DFT results

formula, system, method, remark, result
Ge(100)(2×1) with two H atoms per dimer (one on each Ge), "etch step (*Ge)2(*GeH)Ge• + CCl4(g) → (*Ge)2(*GeH)GeCl + CCl3(g) (the dangling bond taking Cl from CCl4), in-plane cell area of 1.28 nm²", r²SCAN+rVV10, -, "change in surface-normal dipole per cell at the TS vs. the pre-reaction surface (outward positive) -0.11 e Å; Hirshfeld partial charge on the reacting germanium in the transition state 0.03 e; Hirshfeld partial charge on the reacting carbon in the transition state 0.09 e; Hirshfeld partial charge on the reacting chlorine in the transition state -0.07 e; Δμ⊥ per cell (outward positive, post-step minus pre-step surface, any gas product gone) -0.20 e Å"
H-terminated Si(111) (one H per surface Si atom), "etch step (*Si)2SiBr2 → the surface without it + SiBr2(g) (SiBr2 leaving; once the site has reacted with 1 HBr), in-plane cell area of 1.15 nm²", r²SCAN+rVV10, the saddle may be that of another motion, change in surface-normal dipole per cell at the TS vs. the pre-reaction surface (outward positive) 0.11 e Å
adsorbate-free GaP(110), "etch step *Ga + *PH2 + HF(g) → *Ga-F + PH3(g) (HF turning PH2 into PH3; once the site has reacted with 2 HF), in-plane cell area of 1.25 nm²", r²SCAN+rVV10, -, "Δμ⊥ per cell (outward positive, post-step minus pre-step surface, any gas product gone) -0.32 e Å"
NH₂-terminated α-cristobalite SiO₂(101) (4.9 groups per nm²), "reaction N-H* + WF6 → N-WF5* + HF (first ligand exchange), simulation cell of area 1.63 nm²", r²SCAN+rVV10, "the surface is metastable, as it has a lower form", "outward dipole of the supercell after the reaction and removal of any gaseous by-product, minus that of the pre-reaction surface -0.79 e Å"
"Si0.5Ge0.5(100)-(2×1), with one Cl on each dimer atom", "etch step (*Si)GeCl3 → *SiCl + GeCl2(g) (GeCl2 leaving; once the site has reacted with 2 HCl), at the Ge that starts bonded to Cl at 2.15, Cl at 2.15, Cl at 2.15 and Si at 2.43 Å, whose 2.15 Å bond breaks, whose 2.43 Å bond breaks, 1.22 nm² cell", r²SCAN+rVV10, includes the strain of a crowded layer; one random arrangement of the alloy, change in surface-normal dipole per cell at the TS vs. the pre-reaction surface (outward positive) 0.03 e Å; Hirshfeld partial charge on the reacting silicon in the transition state 0.07 e; Hirshfeld partial charge on the reacting germanium in the transition state 0.28 e; Hirshfeld partial charge on the reacting chlorine in the transition state -0.07 e